First-principles data

MACE-MPA-0 (machine-learned potential) run on Ta3Nb3C4N2 (space group Pm) finished: Debye temperature from elastic constants = 399.7 K
HSE06@PBE run on rock-salt NaCl (space group Fm-3m), (110) surface, 8.1 Å film finished: electron affinity = 1.79 eV; vs experiment: NaCl (rock salt, Fm-3m): electron affinity 0.5 eV (single crystal, from lowering of Na work function at Na colloids in NaCl, photoconductivity versus photoemission threshold)
GGA-PBEsol run on BPSO3 (space group P1) finished: longitudinal wave speed c_L in a polycrystal = 6.791 km s⁻¹, isotropic aggregate V_S = 4.389 km s⁻¹, Debye temperature from elastic constants = 612.5 K
GGA-PBE run on Hf2SnSiO8 (space group I-4m2) finished: unit cell dimension a = 6.771 angstrom, c-axis lattice parameter = 6.422 angstrom